formula, system, method, remark, result
SiO2 (amorphous), "reaction Si-O + H2O → Si-OH + H-O of one molecule with one Si-O bond, for one 1.61 Å Si–O bond chosen for its low-energy transition state, attacked Si coordinated by 4 O, leaving O by 2 Si, Si–O–Si angle 132°", PBE0-D3(BJ) on r2SCAN+rVV10 geometries, "barely checked against measurements; a learned potential made the glass; probably about 0.2 eV too low, to judge by coupled cluster on molecules; a higher saddle may lie on the way", transition-state energy (relative to the free gas and the empty glass) 0.49 eV; activation barrier (from the molecule's lowest state beside the bond) 0.83 eV
clean (0001) surface of ruthenium, "reaction Ru(tmm)(CO)3 → Ru(tmm)(CO)2* + CO* (Ru(tmm)(CO)3 = tricarbonyl(trimethylenemethane)ruthenium) at a full inhibitor layer of trimethoxy(propyl)silane (bound by Si(nPr)(OMe)3 → SiC6H15O3* + ½ H2; 1.9 per nm²), A = 1.57 nm² per cell", r2SCAN+rVV10, "not checked against measurements; the inhibitors move aside, over an unknown barrier; the top may be a constrained point on the way into the layer", "transition-state energy (relative to the separated reactants) 0.54 eV; shift of the transition-state energy by the inhibitor (inhibited less uninhibited surface, each at its best site) 4.48 eV"
OH-terminated amorphous Al2O3 (7.2 OH nm⁻²), "reaction O-[C2H6ClSi]* + MoO2Cl2 → O-MoO2Cl* + [C2H6ClSi]Cl at a full inhibitor layer of dichlorodimethylsilane (bound by SiMe2Cl2 + H* → SiC2H6Cl* + HCl; 3.6 per nm²), A = 1.11 nm² per cell", optB88-vdW//r2SCAN+rVV10, not checked against measurements; one patch of a glass that a learned potential made; the slab has a lower form, transition-state energy (relative to the separated reactants) 1.55 eV; activation barrier (from the adsorbed state) 2.09 eV; reaction energy (from the separated reactants to the adsorbed products) 1.01 eV; reaction energy (from the separated reactants to the separated products) 0.09 eV
OH-terminated amorphous HfO2 (6.7 OH nm⁻²), "reaction MoF6 → MoF5* + F* (with one of the surface's O pulled off it and onto the Mo in the product's settled form), A = 1.19 nm² per cell", HSE06-D3(BJ)//r2SCAN+rVV10, r2SCAN+rVV10 missed its lab check on barriers; a higher saddle may lie on the way; one patch of a glass that a learned potential made; other bonds change too, transition-state energy (relative to the separated reactants) -2.10 eV
amorphous Si3N4 with 4.3 NH2 and 4.3 NH per nm², "reaction [C7H5O2]* + Ru(tmm)(CO)3 → [C7H5O2]Ru(tmm)(CO)2* + CO (Ru(tmm)(CO)3 = tricarbonyl(trimethylenemethane)ruthenium) at a full inhibitor layer of benzoic acid (bound by PhCOOH + NH2* → C7H5O2* + NH3; 4.3 per nm²), less one molecule per cell,, 1.16 nm² cell", r2SCAN+rVV10, not checked against measurements; its edge-sharing tetrahedra may be unusually reactive; one patch of a glass that a learned potential made; the slab has a lower form, transition-state energy (relative to the separated reactants) 1.34 eV; activation barrier (from the adsorbed state) 1.92 eV; reaction energy (from the separated reactants to the adsorbed products) 1.22 eV; reaction energy (from the separated reactants to the separated products) 1.23 eV
clean (110) surface of tungsten, "reaction Mo(NMe2)4 → Mo(NMe2)3* + NMe2* (Mo(NMe2)4 = tetrakis(dimethylamido)molybdenum) at a full inhibitor layer of (dimethylamino)trimethylsilane (bound by SiMe3(NMe2) → SiC5H14N* + ½ H2; 2.0 per nm²), less one molecule per cell,, A = 1.48 nm² per cell", rev-vdW-DF2//r2SCAN+rVV10, not checked against measurements, "transition-state energy (relative to the separated reactants) -1.95 eV; activation barrier (from the adsorbed state) 0.64 eV; shift of the transition-state energy by the inhibitor (inhibited less uninhibited surface, each at its best site) 2.29 eV; reaction energy (from the separated reactants to the adsorbed products) -2.29 eV"